Simulation summary

Compound	Symmetry	System	lab value	Method	Remark	Result
orthorhombic silicon(IV) oxide (100)	Pna2_1	10.2-Å-thick slab	SiO2 (amorphous): electron affinity = 0.9 eV (300 K, approximate)	revPBE	-	electron affinity 4.26 eV
In3As2Sb	P3m1	(11-20) surface, 8.8 Å film	-	DFT-HSE06	-	computed smallest direct gap 1.396 eV
marshite (copper monoiodide)	-	point defect I_i^{×}, simulation box of 32 atoms	undoped CuI (F-43m): band gap = 3.0 eV	DFT-r2SCAN	-	computed widest gap near the Fermi level 1.578 eV; computed gap between filled and empty levels 0.000 eV
rhombohedral PbSiAs2	R3m	-	-	PBE+D3(BJ)	without LO-TO splitting	highest zone-center phonon 438 cm-1
triclinic Ba2Sr2Hf3ZrO12	P-1	-	-	DFT-HSE06	-	computed band gap 5.23 eV
trigonal YScInN3	P3m1	-	-	DFT (LDA)	-	lattice constant a 3.298 Å; lattice constant c 7.882 Å
C15 CaAl2	Fd-3m	point defect V_Al^{×}, 24-atom cell, Al-rich growth conditions	-	DFT-PBEsol	-	formation energy 1.52 eV
FeB-type titanium monosilicide (001)	Pnma	7.4-Å-thick slab	-	DFT (LDA)	-	density of states within about 0.2 eV of the Fermi level 1.025 states/eV per atom
trigonal Pt2Se3Te	P3m1	2D form, 1 ML	-	DFT (LDA)	doubtful	work function 4.89 eV
NbMo2CN2	P3m1	-	-	DFT-PBE	-	computed band gap 0.00 eV
epsilon-titanium(II) oxide (10-10)	-	15.6-Å-thick slab	-	DFT (LDA)	-	density of states within about 0.2 eV of the Fermi level 0.432 states/eV per atom
monoclinic cobalt monogermanide (100)	-	17.1-Å-thick slab	-	DFT-PBEsol	-	work function 4.57 eV